Calculated properties

Formula	Case	Functional	Remark	Result
Al diffusion along the coincidence interface of Cu(001) with TiN(001)	domain-matched at 13:9 surface unit cells, 33.7° twist, TiN carrying strains of 1.5% and 1.5%	RPBE	the same calculation in r2SCAN missed its lab check; an idealized interface	excess energy of Al on a substitutional site over the most favorable Al configuration there 0.00 eV; relative stability of the Al_Cu–V_Cu pair (energy above the most stable Al state there) 0.40 eV; relative energy of the Al interstitial or interstitialcy, referenced to the most stable Al state there 0.29 eV
Al diffusion along the coincidence interface of Rh(111) with Al-terminated α-Al2O3(0001)	matched at 3:1 surface cells, rotated by 30°, Al2O3 strained by -2.2% and -2.2%	RPBE	the same calculation in r2SCAN missed its lab check; an idealized interface; the cell's two interfaces act on each other across the thin layer	excess energy of Al on a substitutional site over the most favorable Al configuration there 0.00 eV; relative stability of the Al_Rh–V_Rh pair (energy above the most stable Al state there) 0.30 eV; relative energy of the Al interstitial or interstitialcy, referenced to the most stable Al state there 0.21 eV
Al diffusion along the Σ5 (001) twist grain boundary in fcc Rh	-	r²SCAN	this method missed its lab check	excess energy of Al on a substitutional site over the most favorable Al configuration there 0.00 eV; relative stability of the Al_Rh–V_Rh pair (energy above the most stable Al state there) 1.11 eV; relative energy of the Al interstitial or interstitialcy, referenced to the most stable Al state there 1.24 eV